{"compound": "amorphous In-Ga-Zn oxide (In:Ga:Zn = 3:1:1)", "system": "Zn atom (bonded to 5 O at 1.97 to 2.15 Å), defect-free, quenched sample 2", "method": "r2SCAN meta-GGA", "remark": "such values missed their lab check; a learned potential made the glass; the sign means little, as η is near 1", "quadrupole coupling C_Q of ⁶⁷Zn [MHz]": 21.7, "field-gradient asymmetry η": 0.93}
{"compound": "a-In–Ga–Zn–O with cation ratio In:Ga:Zn = 2:1:2", "system": "Zn atom (bonded to 4 O; 3.99 Å from the defect) at interstitial H (charge +1; as a hydroxyl; nearest metals Ga at 2.3 Å, Zn at 2.5 Å, In at 2.5 Å, Ga at 2.6 Å and Zn at 2.9 Å)", "method": "HSE06 on r²SCAN geometries", "remark": "such values missed their lab check; a learned potential made the glass", "quadrupole coupling C_Q of ⁶⁷Zn [MHz]": 9.8}
{"compound": "amorphous InGaZnO4 (cooled at 270 K/ps)", "system": "Zn atom (bonded to 4 O; 2.55 Å from the defect) at interstitial H (charge +1; as a hydroxyl; nearest metals Zn at 2.6 Å, Ga at 2.7 Å, In at 2.7 Å, Zn at 2.7 Å and Zn at 2.8 Å)", "method": "LAK on r²SCAN geometries", "remark": "such values missed their lab check; a learned potential made the glass", "quadrupole coupling C_Q of ⁶⁷Zn [MHz]": -35.7}
{"compound": "a-In–Ga–Zn–O with cation ratio In:Ga:Zn = 3:1:2", "system": "Zn atom (bonded to 4 O; 3.31 Å from the defect) at interstitial H (charge +1; as a hydroxyl; nearest metals Zn at 2.3 Å, Ga at 2.4 Å, Zn at 2.7 Å, In at 2.8 Å and Ga at 2.9 Å)", "method": "r2SCAN meta-GGA", "remark": "such values missed their lab check; a learned potential made the glass; the sign means little, as η is near 1", "quadrupole coupling C_Q of ⁶⁷Zn [MHz]": -21.8, "field-gradient asymmetry η": 0.94}
{"compound": "amorphous InZnO_x (In/Zn = 2/1)", "system": "Zn atom (bonded to 4 O; 2.22 Å from the defect) at an O vacancy (charge 0; the missing O was bonded to 2 In and 2 Zn; nearest metals In at 1.7 Å, Zn at 2.2 Å, In at 2.4 Å, Zn at 2.6 Å and Zn at 3.3 Å)", "method": "r2SCAN meta-GGA", "remark": "such values missed their lab check; a learned potential made the glass", "quadrupole coupling C_Q of ⁶⁷Zn [MHz]": 17.8, "field-gradient asymmetry η": 0.73}
{"compound": "a-In–Ga–Zn–O with cation ratio In:Ga:Zn = 1:3:2", "system": "Zn atom (bonded to 4 O; 3.34 Å from the defect) at an O vacancy holding two H (charge 0; as two H on metals; the missing O was bonded to 2 Ga and 1 Zn; nearest metals Ga at 1.7 Å, Zn at 2.0 Å, Ga at 2.0 Å, Ga at 3.1 Å and In at 3.4 Å)", "method": "LAK on r²SCAN geometries", "remark": "such values missed their lab check; a learned potential made the glass; the sign means little, as η is near 1", "quadrupole coupling C_Q of ⁶⁷Zn [MHz]": -24.3}
{"compound": "amorphous In-Ga-Zn oxide (In:Ga:Zn = 1:1:2)", "system": "Zn atom (bonded to 4 O; 2.52 Å from the defect) at interstitial H (charge +1; as a hydroxyl; nearest metals Zn at 2.2 Å, Zn at 2.5 Å, Zn at 2.5 Å, In at 2.7 Å and Zn at 3.1 Å)", "method": "HSE06 on r²SCAN geometries", "remark": "such values missed their lab check; a learned potential made the glass", "quadrupole coupling C_Q of ⁶⁷Zn [MHz]": -10.6}
{"compound": "a-In–Ga–Zn–O with cation ratio In:Ga:Zn = 1:1:4", "system": "Zn atom (bonded to 4 O; 2.58 Å from the defect) at interstitial H (charge -1; as a hydroxyl; nearest metals Ga at 2.4 Å, Zn at 2.5 Å, Zn at 2.6 Å, Ga at 2.8 Å and Ga at 3.0 Å)", "method": "r2SCAN meta-GGA", "remark": "such values missed their lab check; a learned potential made the glass; it may ionize in a larger cell; metals trap two of the electrons, and in HSE06 such forms are almost never as stable as charge +1", "quadrupole coupling C_Q of ⁶⁷Zn [MHz]": 13.7, "field-gradient asymmetry η": 0.66}
{"compound": "amorphous In-Ga-Zn oxide (In:Ga:Zn = 1:2:1)", "system": "Zn atom (bonded to 4 O; 3.43 Å from the defect) at an O vacancy (charge 0; the missing O was bonded to 1 In and 2 Ga; nearest metals Ga at 1.4 Å, In at 1.7 Å, Ga at 2.9 Å, Zn at 3.3 Å and Ga at 3.4 Å)", "method": "LAK on r²SCAN geometries", "remark": "such values missed their lab check; a learned potential made the glass; the sign means little, as η is near 1", "quadrupole coupling C_Q of ⁶⁷Zn [MHz]": -21.7}
{"compound": "a-In–Ga–Zn–O with cation ratio In:Ga:Zn = 2:1:1", "system": "Zn atom (bonded to 4 O at 1.90 to 2.09 Å), pristine structure from quench run 3", "method": "r2SCAN meta-GGA", "remark": "such values missed their lab check; a learned potential made the glass", "quadrupole coupling C_Q of ⁶⁷Zn [MHz]": 27.0, "field-gradient asymmetry η": 0.59}
{"compound": "a-In–Ga–Zn–O with cation ratio In:Ga:Zn = 2:2:1", "system": "Zn atom (bonded to 3 O at 1.85 to 2.03 Å), pristine structure from quench run 3", "method": "r²SCAN with semicore states", "remark": "such values missed their lab check; a learned potential made the glass", "quadrupole coupling C_Q of ⁶⁷Zn [MHz]": 49.1}
{"compound": "amorphous InZnO_x (In/Zn = 1/5)", "system": "Zn atom (bonded to 4 O; 3.61 Å from the defect) at an O vacancy holding one H (charge +1; as H on metal; the missing O was bonded to 4 Zn; nearest metals Zn at 2.0 Å, Zn at 2.1 Å, Zn at 2.2 Å, Zn at 2.6 Å and Zn at 3.6 Å)", "method": "HSE06 on r²SCAN geometries", "remark": "such values missed their lab check; a learned potential made the glass; includes a lasting rearrangement of the glass", "quadrupole coupling C_Q of ⁶⁷Zn [MHz]": 23.7}
{"compound": "a-In–Ga–Zn–O with cation ratio In:Ga:Zn = 5:1:6", "system": "Zn atom (bonded to 4 O; 2.41 Å from the defect) at an O vacancy holding one H (charge +1; as H on metal; the missing O was bonded to 2 In and 2 Zn; nearest metals Zn at 1.9 Å, In at 2.0 Å, In at 2.2 Å, Zn at 2.4 Å and Zn at 3.0 Å)", "method": "r2SCAN meta-GGA", "remark": "such values missed their lab check; a learned potential made the glass", "quadrupole coupling C_Q of ⁶⁷Zn [MHz]": 44.8, "field-gradient asymmetry η": 0.28}
{"compound": "a-In–Ga–Zn–O with cation ratio In:Ga:Zn = 2:3:1", "system": "Zn atom (neighbours O at 1.94, 1.94 and 1.98 Å; H at 1.62 Å; nearest metal Zn at 2.88 Å; 1.62 Å from the defect) at interstitial H (charge -1; as H on metal; nearest metals Zn at 1.6 Å, Ga at 1.9 Å, Zn at 2.3 Å, Ga at 2.8 Å and Ga at 3.0 Å)", "method": "HSE06 on r²SCAN geometries", "remark": "such values missed their lab check; a learned potential made the glass; usually not the lowest form at this charge; the sign means little, as η is near 1", "quadrupole coupling C_Q of ⁶⁷Zn [MHz]": 8.0, "field-gradient asymmetry η": 0.97}
{"compound": "a-In–Ga–Zn–O with cation ratio In:Ga:Zn = 4:1:1", "system": "Zn atom (bonded to 4 O; 3.21 Å from the defect) at an O vacancy (charge +2; the missing O was bonded to 1 In, 1 Ga and 2 Zn; nearest metals In at 2.3 Å, Zn at 2.4 Å, Zn at 2.5 Å, Ga at 3.1 Å and Zn at 3.2 Å)", "method": "HSE06 on r²SCAN geometries", "remark": "such values missed their lab check; a learned potential made the glass; includes a lasting rearrangement of the glass", "quadrupole coupling C_Q of ⁶⁷Zn [MHz]": -32.6}
{"compound": "amorphous InZnO_x (In/Zn = 1/3)", "system": "Zn atom (bonded to 4 O; 2.38 Å from the defect) at interstitial H (charge -1; as a hydroxyl; nearest metals Zn at 2.2 Å, Zn at 2.4 Å, Zn at 2.4 Å, In at 2.6 Å and Zn at 2.7 Å)", "method": "HSE06 on r²SCAN geometries", "remark": "such values missed their lab check; a learned potential made the glass; it may ionize in a larger cell; metals trap two of the electrons, and in HSE06 such forms are almost never as stable as charge +1; includes a lasting rearrangement of the glass", "quadrupole coupling C_Q of ⁶⁷Zn [MHz]": 16.2}
{"compound": "a-In–Ga–Zn–O with cation ratio In:Ga:Zn = 4:2:3", "system": "Zn atom (bonded to 4 O; 3.77 Å from the defect) at an O vacancy holding one H (charge +1; as H on metal; the missing O was bonded to 1 In, 1 Ga and 1 Zn; nearest metals Ga at 1.9 Å, Zn at 2.3 Å, In at 2.6 Å, Zn at 3.0 Å and In at 3.5 Å)", "method": "HSE06 on r²SCAN geometries", "remark": "such values missed their lab check; a learned potential made the glass", "quadrupole coupling C_Q of ⁶⁷Zn [MHz]": 17.6}
{"compound": "amorphous GaZnO_x (Ga/Zn = 1/5)", "system": "Zn atom (bonded to 4 O; 3.80 Å from the defect) at interstitial H (charge -1; as a hydroxyl; nearest metals Zn at 2.4 Å, Zn at 2.4 Å, Zn at 2.4 Å, Ga at 2.9 Å and Zn at 2.9 Å)", "method": "r2SCAN meta-GGA", "remark": "such values missed their lab check; a learned potential made the glass; metals trap two of the electrons, and in HSE06 such forms are almost never as stable as charge +1", "quadrupole coupling C_Q of ⁶⁷Zn [MHz]": 19.2, "field-gradient asymmetry η": 0.89}
{"compound": "amorphous In-Zn oxide (In:Zn = 1:1)", "system": "Zn atom (bonded to 4 O; 3.37 Å from the defect) at an O vacancy holding one H (charge -1; as H on metal; the missing O was bonded to 1 In and 3 Zn; nearest metals Zn at 1.8 Å, Zn at 2.1 Å, In at 2.2 Å, Zn at 2.4 Å and Zn at 3.3 Å)", "method": "LAK on r²SCAN geometries", "remark": "such values missed their lab check; a learned potential made the glass; it may ionize in a larger cell; metals trap two of the electrons, and in HSE06 such forms are almost never as stable as charge +1", "quadrupole coupling C_Q of ⁶⁷Zn [MHz]": -11.2}
{"compound": "amorphous GaZnO_x (Ga/Zn = 1/1)", "system": "Zn atom (bonded to 3 O; to 4 O without the defect; 2.84 Å from the defect) at interstitial H (charge -1; as a hydroxyl; nearest metals Ga at 2.5 Å, Ga at 2.5 Å, Zn at 2.5 Å, Zn at 2.6 Å and Zn at 2.8 Å)", "method": "HSE06 on r²SCAN geometries", "remark": "such values missed their lab check; a learned potential made the glass; metals trap two of the electrons, and in HSE06 such forms are almost never as stable as charge +1", "quadrupole coupling C_Q of ⁶⁷Zn [MHz]": 33.7}
{"compound": "a-In–Ga–Zn–O with cation ratio In:Ga:Zn = 2:1:3", "system": "Zn atom (neighbours O at 1.91, 1.94, 2.00 and 2.03 Å; nearest metal Ga at 2.90 Å; 2.27 Å from the defect) at an O vacancy (charge +2; the missing O was bonded to 1 In and 2 Zn; nearest metals Zn at 2.2 Å, Zn at 2.3 Å, In at 2.4 Å, Zn at 3.1 Å and In at 3.1 Å)", "method": "r2SCAN meta-GGA", "remark": "such values missed their lab check; a learned potential made the glass", "quadrupole coupling C_Q of ⁶⁷Zn [MHz]": 35.3, "field-gradient asymmetry η": 0.48}
{"compound": "a-In–Ga–Zn–O with cation ratio In:Ga:Zn = 5:1:3", "system": "Zn atom (bonded to 4 O at 1.95 to 2.03 Å), pristine structure from quench run 1", "method": "r2SCAN meta-GGA", "remark": "such values missed their lab check; a learned potential made the glass; the sign means little, as η is near 1", "quadrupole coupling C_Q of ⁶⁷Zn [MHz]": 14.1, "field-gradient asymmetry η": 0.95}
{"compound": "amorphous In-Ga-Zn oxide (In:Ga:Zn = 1:3:6)", "system": "Zn atom (bonded to 4 O; to 5 O without the defect; 2.01 Å from the defect) at an O vacancy (charge +2; the missing O was bonded to 1 Ga and 3 Zn; nearest metals Zn at 2.0 Å, Zn at 2.5 Å, Zn at 2.7 Å, Ga at 2.8 Å and Ga at 3.1 Å)", "method": "LAK on r²SCAN geometries", "remark": "such values missed their lab check; a learned potential made the glass; includes a lasting rearrangement of the glass", "quadrupole coupling C_Q of ⁶⁷Zn [MHz]": -14.3}
{"compound": "a-In–Ga–Zn–O with cation ratio In:Ga:Zn = 1:4:1", "system": "Zn atom (bonded to 4 O at 1.99 to 2.07 Å), pristine structure from quench run 1", "method": "r2SCAN meta-GGA", "remark": "such values missed their lab check; a learned potential made the glass", "quadrupole coupling C_Q of ⁶⁷Zn [MHz]": -19.7, "field-gradient asymmetry η": 0.79}